First-principles data

When dissociation of adsorbed H2O2 into 2 adsorbed OH on Ir(111) at an O precoverage of 9.7 nm⁻² (supercell area of 1.03 nm²) is calculated with harmonic transition-state theory on RPBE//rev-vdW-DF2 (remark: the layer rearranges into a higher form than its reference, and a lower one may exist; a structure isn't fully relaxed; the search may have missed a lower arrangement of the layer; the reactant is unbound in this method, so this means little), the 200 °C forward rate constant, log10(k/s⁻¹) is 10.5, the 300 °C forward rate constant, log10(k/s⁻¹) is 10.9 and the 400 °C forward rate constant, log10(k/s⁻¹) is 11.3. We ran harmonic transition-state theory on optB88-vdW//rev-vdW-DF2 on the reaction MoCp(CO)2(NO)* → MoCp(CO)2* + NO* on Mo(321) precovered with 6.6 CO per nm² (supercell area of 1.67 nm²) (remark: the same calculation in rev-vdW-DF2 missed its lab check on clean surfaces' barriers; the saddle has no imaginary mode on a rigid slab; the layer rearranges into a higher form than its reference, and a lower one may exist; may be too fast, as any rise to the separated fragments isn't counted) and found that its 200 °C forward rate constant, log10(k/s⁻¹) is 5.7, its 300 °C forward rate constant, log10(k/s⁻¹) is 6.9, its 400 °C forward rate constant, log10(k/s⁻¹) is 7.8 and its log10(s_r) at 300 °C, with s_r the reactive sticking coefficient without blocking by the layer is 0.0.